Calculated properties

r²SCAN predicts that Sr$_3$Ti$_2$O$_5$F$_4$ in I4/mmm has an in-plane electron effective mass m*$_{ab}$ of 0.44 m_0.
r²SCAN predicts that Fe3Ni3Al2 in Pmmm has a 400–700 nm absorption cross section per volume of a sphere in water in the small-particle limit of 18 μm²/μm³ and a 700–1350 nm absorption cross section per volume of a sphere in water in the small-particle limit of 6.1 μm²/μm³.
r²SCAN+rVV10 predicts that Rb3N2F9 in P321 has an E_above_hull of 109 meV/atom, an atomization energy per atom of 2.90 eV atom⁻¹ and a volumetric mass density of 2.64 g/cc.
r²SCAN predicts that NaLi$_2$Np$_3$S$_6$ in C2/m has a Np-site μ$_{spin}$ magnitude (incl. SOC) of 3.48 Bohr magnetons and a net spin moment with SOC of 11.62 μB per formula unit.
r²SCAN gives Sr$_3$In$_8$Ga$_3$ in Immm a 4p-projected electron count per Ga site in the occupied bands of 2.0 and an occupied Ga 4p band centre relative to E$_F$ of -2.99 eV.
r²SCAN gives Sc2NiIr3Si4 in P-4m2 a closest Ir–Si contact distance of 2.33 Å, a closest Ni–Si contact distance of 2.36 Å and a closest Sc–Si contact distance of 2.97 Å.
r²SCAN gives Sr2Pd6GaSn in C2/m a reflectance trough wavelength of 720 nm and a reflectance R(λ$_{dip}$) of 48 %.
r²SCAN predicts that Co$_2$VSi in P4/mmm has an ε″ (interband, 0.5 eV) of 24, an ε″ (interband, 0.75 eV) of 29, an ε″ (interband, 1 eV) of 35, an ε″ (interband, 1.25 eV) of 31, an ε″ (interband, 1.5 eV) of 27 and an ε″ (interband, 2 eV) of 23.